Calculated properties

LDA predicts that the yttrium scandium bismuth telluride YSc₃BiTe₃ (space group Amm2, orthorhombic) has a density of states N(E) averaged over approximately EF ± 0.4 eV of 0.622 states/eV per atom and a mixing energy relative to Sc₄BiTe₃ and Y₄BiTe₃ in the Cmmm structure of 8.926 meV atom⁻¹. GGA-PBEsol gives Au_Hf (6-fold site) in hafnium germanide Hf₃Ge₂ (space group P4/mbm, tetragonal) (1/18 substitution) a density of states N(E) averaged over approximately EF ± 0.4 eV of 0.590 states/eV per atom. HSE gives the yttrium zirconium nitride YZr₅N₆ (space group C2/m, monoclinic) a density of states N(E) averaged over approximately EF ± 0.4 eV of 0.249 states/eV per atom. r²SCAN predicts that the barium arsenide Ba₄As (space group R3̄m, rhombohedral) has a density of states N(E) averaged over approximately EF ± 0.4 eV of 1.030 states/eV per atom. MS0 predicts that F_N (next to 6 Mo) in niobium molybdenum chromium nitride NbMo₂CrN₄ (space group P3m1, trigonal) (1/16 substitution) has a density of states N(E) averaged over approximately EF ± 0.4 eV of 0.534 states/eV per atom. GGA-PBEsol gives Al substituting for Ga in La3Ga4Cl (space group I4/mcm) (1 in 16) a density of states N(E) averaged over approximately EF ± 0.4 eV of 0.418 states/eV per atom. MS0 gives Pb_Sn (site 1 of 2) in intermetallic MoPd₁₂Sn₃ (space group P4/mmm, tetragonal) (1/6 substitution) a density of states N(E) averaged over approximately EF ± 0.4 eV of 0.426 states/eV per atom, a spin polarization near EF of 22.56 %, a net magnetic moment of the simulation cell (spin only) of 2.346 Bohr magnetons and a largest on-site spin moment of 1.038 Bohr magnetons. HSE predicts that neutral Cᵢ in intermetallic Fe₄NiGa₂ (space group R3̄m, rhombohedral) (cell size N_atoms = 28) has a density of states N(E) averaged over approximately EF ± 0.4 eV of 0.317 states/eV per atom, a spin polarization near EF of -24.87 % and a largest on-site spin moment of 3.033 Bohr magnetons. r2SCAN+SOC predicts that Mo_Nb in hafnium niobium carbide HfNb₂C₃ (space group P3̄m1, trigonal) (1/8 substitution) has a density of states N(E) averaged over approximately EF ± 0.4 eV of 0.279 states/eV per atom. rev-vdW-DF2 gives orthorhombic tungsten(IV) telluride a density of states N(E) averaged over approximately EF ± 0.4 eV of 0.270 states/eV per atom. r2SCAN+SOC gives CuRu5Pt2Zn2 (space group C2) a density of states N(E) averaged over approximately EF ± 0.4 eV of 1.027 states/eV per atom. BLYP gives AuNiBi (space group F-43m) a density of states N(E) averaged over approximately EF ± 0.4 eV of 0.514 states/eV per atom. HSE gives neutral Vac_Ge (site 2 of 5) in Si₈Ge₅Sn₃ (space group P1, triclinic) (cell size N_atoms = 32) a density of states N(E) averaged over approximately EF ± 0.4 eV of 0.157 states/eV per atom. GGA-PBEsol predicts that neutral Al_Ge in calcium aluminum germanide CaAl₃Ge (space group P1, triclinic) (cell size N_atoms = 25) has a density of states N(E) averaged over approximately EF ± 0.4 eV of 0.414 states/eV per atom. N12 predicts that intermetallic Sr₈MgIn₂ (space group Immm, orthorhombic) has a density of states N(E) averaged over approximately EF ± 0.4 eV of 0.926 states/eV per atom. HSE gives Lu_Ta (6-fold site) in epsilon-tantalum(III) nitride (space group P6̄2m, hexagonal) (1/18 substitution) a density of states N(E) averaged over approximately EF ± 0.4 eV of 0.102 states/eV per atom. BEEF-vdW gives Li₆AgPdGa₄Al₆ (space group P6̄2m, hexagonal) a density of states N(E) averaged over approximately EF ± 0.4 eV of 0.289 states/eV per atom and a mixing energy relative to Li₃PdGa₂Al₃ and Li₃AgGa₂Al₃ in the P6̄2m structure of -0.156 meV atom⁻¹. WC gives Al_Pt in A15 Mo₃Pt (1/8 substitution) a density of states N(E) averaged over approximately EF ± 0.4 eV of 0.940 states/eV per atom. r2SCAN+rVV10 predicts that neutral Vac_Nb in 2H-niobium(IV) telluride (cell size N_atoms = 24) has a density of states N(E) averaged over approximately EF ± 0.4 eV of 0.582 states/eV per atom. r²SCAN predicts that neutral Hf_Nb in intermetallic Hf₂NbAg (space group P4/mmm, tetragonal) (cell size N_atoms = 32) has a density of states N(E) averaged over approximately EF ± 0.4 eV of 0.988 states/eV per atom. SG4 gives La_Sr in strontium silver copper antimonide SrAgCu₂Sb₂ (space group P3̄m1, trigonal) (1/4 substitution) a density of states N(E) averaged over approximately EF ± 0.4 eV of 0.367 states/eV per atom. HSE gives intermetallic CaYPd₆ (space group P4/mmm, tetragonal) a density of states N(E) averaged over approximately EF ± 0.4 eV of 0.351 states/eV per atom. HSE12 predicts that neutral Vac_Ni in intermetallic Ta₃Ni (space group Pm3̄n, cubic) (cell size N_atoms = 32) has a density of states N(E) averaged over approximately EF ± 0.4 eV of 0.664 states/eV per atom. r2SCAN+rVV10 predicts that In_Ag (10-fold site) in silver telluride Ag₃Te₂ (space group P2, monoclinic) (1/18 substitution) has a density of states N(E) averaged over approximately EF ± 0.4 eV of 0.412 states/eV per atom.